When the (100) KLaTi₂O₆ surface (I4̄2m, No. 121) (8.3 Å thin film) is calculated with LDA, the ionization potential is 6.26 eV.
We ran PBE on the neutral Hf_Ti defect in ordered Hf₀.₇₅Ti₀.₂₅N (Pm3̄m, No. 221) (periodic cell with 32 atoms) and found that its average nearest-neighbor outward relaxation at the defect site is 0.005 angstrom and its maximum host-atom displacement Δr_max is 0.026 angstrom.
We ran PBE+D3(BJ) on the Cd_Ti defect in α-TiCl₃ (with 25% cadmium) and found that its cell spin magnetic moment is 1.997 μB and its largest local magnetic moment (spin contribution) is 0.741 μB.
When the (112̄0) Si₂CGe surface (P3m1, No. 156) (6.9 Å thin film) is calculated with PBEsol, the average nearest-neighbor distance ⟨d_NN⟩ is 2.050 angstrom, the film thickness (nucleus to nucleus) is 6.969 angstrom and the minimum interatomic distance is 1.781 angstrom.
We ran r2SCAN on the (110) VMoNi₄ surface (C2/m, No. 12) (7.4 Å thin film) and found that its D(E) averaged from about 0.2 eV below to about 0.2 eV above E_F is 0.999 states/eV per atom.
We ran CHGNet 0.3.0 (machine-learned potential) on Ag₂TiWO₆ (R3, No. 146) and found that its volume is 12.1 Å^3/atom.
When the (111) L12 Pt₃Fe surface (Pm3̄m, No. 221) (6.7 Å thin film) is calculated with PBEsol (remark: not the ground state), the D(E) averaged from about 0.2 eV below to about 0.2 eV above E_F is 1.037 states/eV per atom, the spin polarization near the Fermi level is -31.36 % and the largest local magnetic moment (spin contribution) is 3.211 μB.
When IrSbTe (Pca2₁, No. 29) is calculated with PBEsol, the volume is 21.9 Å^3/atom.
When the neutral V_Ge defect (site 1 of 4) in ordered Ge₀.₇Si₀.₃ (Cm, No. 8) (30-site supercell, μ_Ge at the Ge-rich limit) is calculated with PET-OMAD-S (machine-learned potential), the defect formation enthalpy ΔH_f is 2.36 eV.
When the (110) FeCo₂Pt surface (Pmmm, No. 47) (4.2 Å thin film) is calculated with PBEsol, the surface energy γ is 2.12 J m-2.
We ran PBEsol on MnBiRu2O6 (R3) (remark: doubtful: the average over energy may be far from the value at the Fermi level itself, and can even change the other way) and found that its D(E) averaged from about 0.4 eV below to about 0.4 eV above E_F is 0.530 states/eV per atom and its spin polarization near the Fermi level is 38.42 %.
When Ag₄Al (R3̄m, No. 166) is calculated with PBEsol, the formation energy per atom is -0.04 eV per atom.
When the (111) surface of Pd (Fm-3m) (11.4 Å film) is calculated with r2SCAN, the surface energy γ is 1.51 J m-2. Experimentally, Pd (fcc, Fm-3m) has a mean surface energy of 2.1 J/m².
We ran LDA on zinc-blende Si₀.₅Ge₀.₅ (F4̄3m, No. 216) and found that its volume is 21.2 Å^3/atom.
When the neutral Oᵢ defect in TiHfCN (R3m, No. 160) (relative to the pure elements, supercell of 28 atoms) is calculated with r2SCAN (remark: doubtful), the defect formation enthalpy ΔH_f is 0.36 eV.
We ran PET-OMat-S (machine-learned potential) on the Ag_Cu defect in NiCuSi (F4̄3m, No. 216) (substitution level 1/8) and found that its ΔE_sub is 0.77 eV.
When TaNbCP (P6̄m2, No. 187) is calculated with LAK, the D(E) averaged from about 0.4 eV below to about 0.4 eV above E_F is 0.423 states/eV per atom.
When PdAuPb₄ (I422, No. 97) is calculated with TPSS (remark: doubtful: it includes the strain energy of another functional's geometry), the E_mix (ref. PdPb₂ and AuPb₂, both I4/mcm) is 10.37 meV per atom.
We ran r2SCAN on MnS₂ (Pa3̄, No. 205) and found that its D(E) averaged from about 0.4 eV below to about 0.4 eV above E_F is 0.187 states/eV per atom, its spin polarization near the Fermi level is -86.40 % and its largest local magnetic moment (spin contribution) is 1.177 μB. When MnS2 (pyrite, Pa-3) is measured, the ordered moment is 5 μB (for Mn).
When MoW₂O₉ (P3̄m1, No. 164) is calculated with PBE (remark: doubtful: the gap is so narrow that the bands may be inverted), the m_e* is 0.21 m_e.
When a two-dimensional crystal of ordered GaTe₀.₅Se₀.₅ (P6₃mc, No. 186) (3-layer) is calculated with HSE06@PBE (remark: doubtful), the ionization potential is 5.79 eV.
We ran PBE on the (112̄0) Hg₂AsI surface (R3m, No. 160) (6.7 Å thin film) and found that its ionization potential is 5.20 eV.
We ran PBE on Pd4N (Pm-3m) and found that its calculated E_g is 0.00 eV.
When a (010)-cut slab of CoFe (slab thickness ca. 8 Å, Miller indices {110} referred to the underlying cubic lattice) is calculated with PBE, the D(E) averaged from about 0.2 eV below to about 0.2 eV above E_F is 0.928 states/eV per atom, the spin polarization near the Fermi level is -67.07 % and the largest local magnetic moment (spin contribution) is 2.835 μB.